[r2SCAN] cubic La₂CoReO₆ in Fm3̄m: enthalpy of formation = -2.48 eV/atom
[PBE] monoclinic LiTaSiO₅ in Cc: enthalpy of formation = -2.74 eV/atom
[r2SCAN] tetragonal KBrO₄ in I4₁/a: enthalpy of formation = -0.41 eV/atom [observed: KBrO4 (Pnma): formation enthalpy = -287.9 kJ/mol (298 K)]
[r2SCAN] triclinic Cu₃Mo₂O₈(OH)₂ in P1̄: enthalpy of formation = -1.44 eV/atom
[r2SCAN] triclinic GdHfTeI₅ in P1: enthalpy of formation = -1.27 eV/atom
[r2SCAN] orthorhombic HoAlSn in Cmcm: enthalpy of formation = -0.54 eV/atom
[r2SCAN] trigonal CeAl₂Si₂ in P3̄m1: enthalpy of formation = -0.42 eV/atom
[r2SCAN] tetragonal Ca₂Y₂BeN₄ in I4/mmm: enthalpy of formation = -1.50 eV/atom
[r2SCAN+rVV10] orthorhombic Ba₅In₄Te₄S₇ in Imm2: enthalpy of formation = -1.57 eV/atom
[r2SCAN+rVV10] ZrVCrIn in F-43m: enthalpy of formation = -0.24 eV/atom
[PBEsol] Tl3(CO3)Cl in Cm: enthalpy of formation = -1.08 eV/atom
[r2SCAN] tetragonal Cu₂MnFeS₄ in P4̄2₁m: enthalpy of formation = -0.61 eV/atom
[r2SCAN] tetragonal La₄ZrSb₅ in I4/m: enthalpy of formation = -1.33 eV/atom
[r2SCAN] KGaI2 in P4/mmm: enthalpy of formation = -0.98 eV/atom
[r2SCAN] U9B2N9 in C2/m: enthalpy of formation = -1.42 eV/atom
[r2SCAN] cubic MoMn₃N in Pm3̄m: enthalpy of formation = -0.11 eV/atom